Calculated properties

crystal & symmetry & case & method & remark & result \\
\hline
surface-fluorinated monoclinic ZrO2(-111) (F coverage: 18.0 atoms/nm²) & - & ligand transfer F* + Zn(C2H5)2 → C2H5* + ZnF(C2H5), which hands C2H5 to a top Zr atom (originally bonded to 5 F and 3 O), 1.33 nm² cell & HSE06-D3(BJ)//r2SCAN+rVV10 & not checked against measurements; the starting site has a lower form; the surface is metastable, as it has a lower form & adsorption energy before reaction (negative if bound) -0.65 eV; reaction energy (from the separated reactants to the separated products) 0.89 eV; reaction energy (from the separated reactants to the adsorbed products, before desorption) -0.14 eV; desorption energy of the gaseous product 1.03 eV \\
zinc blende GaAs & - & vacancy-Si pair (V_Ga–Si_As), net spin 0 μB at charge 0 and 1 μB at charge -1 & DD-r2SCAN & it has rearranged away from the named sites; the same atoms are lower as another defect; one charge is never the lowest (negative U); one vibration describes it poorly; such barriers missed their lab check, and real ones can be far lower & classical capture barrier from the configuration-coordinate curves (electron capture at charge 0) 0.13 eV \\
cubic indium phosphide (InP) & F-43m & recoiling In atom, bonded to 4 P, 144-atom cell at 0 K, kicked along [0.27 -0.77 1], 48° from pointing at a bonded neighbour, on a line that passes 1.0 Å from the In atom 4.0 Å ahead, one trajectory after a recoil of 15.7 eV & RPBE on r2SCAN geometries & not checked against measurements & potential energy over the perfect crystal's (at the trajectory's highest frame) 10.93 eV \\
beta-Ga2O3 & C2/m & Ge on Ga's site next to interstitial O, charge 0, spin 1/2, on the Ga site with 4 O at a mean 1.84 Å, about C1 symmetry, nucleus: Ga with 5 O at 1.86 to 1.99 Å, 1.99 Å from the atom with the most spin & DFT-HSE06 & this charge is never the stable one; the isotropic part lacks core polarization & isotropic ⁶⁹Ga hyperfine coupling a -52.3 MHz; axial ⁶⁹Ga hyperfine coupling b (A∥ = a + 2b) 2.08 MHz \\
clean m-HfO2(-111) & - & Sn atom (in C6H18N3Sn; bonded to 3 N, and to 2 O of the surface) of the adsorbed product of the step Sn(NMe2)4 → Sn(NMe2)3* + NMe2*, coverage 0.76 per nm² & r2SCAN ΔSCF on r2SCAN+rVV10 geometries & its lab check passed, but had no case like this; its calibration, in a metal, may not carry over; the product may have lower forms & core-level Sn 3d5/2 binding energy (from the vacuum level of the adsorbate-free surface, calibrated to one measured line) 492.10 eV \\
transition state of the gas-phase ligand exchange Ta(N(CH3)2)5 + SiH2Cl2 → Ta(N(CH3)2)4Cl + SiH2ClN(CH3)2 & - & singlet path, step 1 of 2 & ωB97X-D3(BJ) & - & magnitude of the imaginary frequency 79 cm-1; total Hirshfeld charge on the first reactant's atoms -0.02 e \\
amorphous ternary oxide containing gallium and zinc in a mole ratio of 2 to 1 & - & Ga atom (with a share of the trapped electrons; neighbours O at 1.90, 1.90 and 1.92 Å; nearest metal Ga at 2.46 Å; 3.9 Å from the defect) at an O vacancy holding one H (charge -1; as H on metal; the missing O was bonded to 2 Ga and 1 Zn; nearest metals Ga at 1.6 Å, Zn at 1.8 Å, Ga at 3.1 Å, Zn at 3.4 Å and Ga at 3.5 Å) & HSE06 on r2SCAN geometries & such values missed their lab check; a learned potential made the glass; metals trap two of the electrons & quadrupole coupling C_Q of ⁷¹Ga 19.2 MHz; field-gradient asymmetry η 0.80 \\
Ni substituting for Si at the (113) twin boundary in C54 TiSi2 & - & 1.4 solute atoms per nm², with a the shortest axis and c the longest & DFT-r2SCAN & - & shortest Ni-Si distance 2.24 Å; shortest Ni-Ti distance 2.60 Å; Bader charge of the Ni solute -1.02 e; expansion normal to the boundary, relative to the clean one -0.09 Å \\
missing O atom near the SiO2-on-4H-SiC interface on the polar faces (model 3) & - & 0.6 Å into the amorphous SiO2 from interface 2, the C face, (000-1), of 4H-SiC against SiO2, total charge 0, reaction: Si-C + H2 → Si-H + H-C & RPBE & one path at one site in one model; may include a change elsewhere in the stack; not checked against measurements & forward barrier 2.72 eV; reverse barrier 2.16 eV; reaction energy (final less initial state) 0.56 eV \\
amorphous Ga-Zn oxide (Ga:Zn = 1:5) & - & O atom (bonded to 2 Ga and 2 Zn; 2.82 Å from the defect) at an O vacancy with one H 2.8 Å away (charge -1; as H on metal; the missing O was bonded to 1 Ga and 2 Zn; the metals nearest to the vacant site are Zn at 1.5 Å, Ga at 1.6 Å, Zn at 1.9 Å, Zn at 3.2 Å and Zn at 3.5 Å) & DFT-r2SCAN & such values missed their lab check; a learned potential made the glass; metals trap two of the electrons, and in HSE06 such forms are almost never as stable as charge +1 & quadrupole coupling C_Q of ¹⁷O 3.80 MHz; field-gradient asymmetry η 0.75 \\
reaction Cu(Me-amd)* → Cu(CH3NC(CH3)NCH2)* + H* on Al-terminated θ-CuAl2(001) precovered with 2.2 Me-amd per nm² & - & 1.83 nm² cell, Me-amd: N,N'-dimethylacetamidinate & RPBE//rev-vdW-DF2 & the surface itself rearranges; it may split as it lands; the layer has a lower arrangement that the search missed; the layer rearranges into a higher form than its reference, and a lower one may exist & activation barrier from the adsorbed reactant 1.55 eV \\
the reaction Ru(acac)2(CO)2* → Ru(acac)2(CO)* + CO* on Al-terminated RuAl(100) & - & acac: acetylacetonate & optB88-vdW//rev-vdW-DF2 & the same calculation in rev-vdW-DF2 missed its lab check; the barrier may be far too high, as the path may not begin at the reactant's lowest pose & activation barrier from the adsorbed reactant 2.42 eV \\
reaction C6H6* → cyclo[CCHCHCHCHCH]* + H* on Mo/Si-terminated tetragonal MoSi2(110) & - & - & rev-vdW-DF2 & - & C-H distance in the transition state (breaking bond) 1.78 Å; magnitude of the transition state's imaginary frequency (rigid slab) 761 cm-1; net Bader charge on the adsorbate in the transition state -1.66 e; zero-point correction to the forward barrier -0.23 eV \\
a shorted capacitor of polar (Pca21) Hf0.5Zr0.5O2 (001) between O-ended IrO2(100) electrodes & - & 8 cation planes thick, ordered alloy, rutile IrO2 strained to fit the film, abrupt single-domain model, polarization counted from cubic fluorite, with 1/2 N added for each outermost cation at its top interface, polarized toward the top interface, at the interface that the polarization points toward & r2SCAN+rVV10 & not checked against measurements; the film reconstructed here & areal density of contacts from the film's Hf to the electrode's O 5.0 per nm²; shortest length of contacts from the film's Hf to the electrode's O 2.18 Å; mean length of contacts from the film's Hf to the electrode's O 2.34 Å; areal density of contacts from the film's Hf to the electrode's Ir 6.3 per nm²; shortest length of contacts from the film's Hf to the electrode's Ir 2.78 Å; mean length of contacts from the film's Hf to the electrode's Ir 3.28 Å \\
ZrN & Fm-3m & under a constant hydrostatic tension of 2 GPa, in tension along [100], other stresses relaxed, stress and strain counted from the hydrostatic state & DFT-r2SCAN & - & distance between the Zr-N neighbours that the load stretches most (at 0% tensile strain) 2.299 Å; distance between the Zr-N neighbours that the load stretches most (at 1% tensile strain) 2.322 Å; distance between the Zr-N neighbours that the load stretches most (at 2.5% tensile strain) 2.356 Å; distance between the Zr-N neighbours that the load stretches most (at 5% tensile strain) 2.414 Å; distance between the Zr-N neighbours that the load stretches most (at 7.5% tensile strain) 2.471 Å \\
Si2CN4 & Aea2 & Rh on C's site & DD-RSH-CAM & less sure for a partly filled d or f shell & transition level above valence band (+1/0) 2.63 eV; transition level below conduction band (+1/0) 4.83 eV; transition level above valence band (0/-1) 4.22 eV; transition level below conduction band (0/-1) 3.23 eV; transition level above valence band (-1/-2) 4.94 eV; transition level below conduction band (-1/-2) 2.51 eV \\
amorphous ternary oxide containing indium and gallium in a mole ratio of 3 to 1 & - & O atom (bonded to 2 In and 1 Ga at 1.92 to 2.17 Å), defect-free, quenched sample 5 & LAK on r2SCAN geometries & such values missed their lab check; a learned potential made the glass & quadrupole coupling C_Q of ¹⁷O 2.63 MHz \\
W interstitial in a-Si3N4 & - & charge +1, mean over cells & HSE06 on r2SCAN geometries & not checked against measurements; a learned potential made the glass; charge or spin leaves the guest in some cells; an electronic state is unsure; a saddle is unconfirmed; the guest binds to a flaw of the glass in some cells; the glass settles at the lowest site, which raises the barrier & barrier to migrate 10 Å from its lowest site 5.00 eV \\
alpha-Al2O3 & R-3c & Cl on O's site next to F on O's site, charge +1, spin 1/2, about C1 symmetry, nucleus: Al with 5 O at 1.80 to 2.20 Å, with the most spin & r2SCAN on HSE06 geometries & this charge is never the stable one; the isotropic part lacks core polarization & isotropic ²⁷Al hyperfine coupling a 628 MHz; axial ²⁷Al hyperfine coupling b (A∥ = a + 2b) 25.8 MHz \\
La interstitial in a-Y2O3 & - & charge +3, Fermi level at mid-gap, mean over cells' lowest sites & HSE06 on r2SCAN geometries & not checked against measurements; a learned potential made the glass; the glass settled further in some cells; this method may prefer other sites & solution energy (against a free La atom) -9.77 eV \\
H in fcc Ir (at the Σ3 (112)[1-10] STGB) & - & 1.38 solute atoms per nm² & DFT-PBEsol & the same calculation in r2SCAN missed its lab check & segregation energy from its most stable site in bulk Ir (negative if bound) (most stable site) -0.63 eV \\
α-quartz SiO2 & P3_221 & Zr-S pair (Zr_Si–S_O), net spin 0 μB at charge +2 and 1 μB at charge +1, in a metastable form at charge +2 & DFT-r2SCAN & it has rearranged away from the named sites & mass-weighted displacement ΔQ between the charge states (+2/+1) 7.15 amu^½ Å; largest displacement of an atom between the charge states (+2/+1) 0.67 Å \\
the gas-phase ligand exchange Ni(CH2CHCH2)2 + Ga(CH3)3 → Ni(CH2CHCH2)(CH3) + Ga(CH2CHCH2)(CH3)2 & - & - & collision-limit rate theory on PW6B95-D3(BJ)//ωB97X-D3(BJ) & not checked against measurements; no saddle was found, and the real rate may be far lower & log10 of an upper bound on the rate constant in cm³ molecule⁻¹ s⁻¹ (100 °C, high-pressure limit) -28.0; log10 of an upper bound on the rate constant in cm³ molecule⁻¹ s⁻¹ (200 °C, high-pressure limit) -23.6; log10 of an upper bound on the rate constant in cm³ molecule⁻¹ s⁻¹ (300 °C, high-pressure limit) -20.7; log10 of an upper bound on the rate constant in cm³ molecule⁻¹ s⁻¹ (400 °C, high-pressure limit) -18.7 \\
a-InGaZnO (In:Ga:Zn = 3:2:1) & - & O atom (bonded to 2 Ga and 1 Zn at 1.81 to 1.96 Å), defect-free, quenched sample 7 & LAK on r2SCAN geometries & such values missed their lab check; a learned potential made the glass & quadrupole coupling C_Q of ¹⁷O 5.20 MHz \\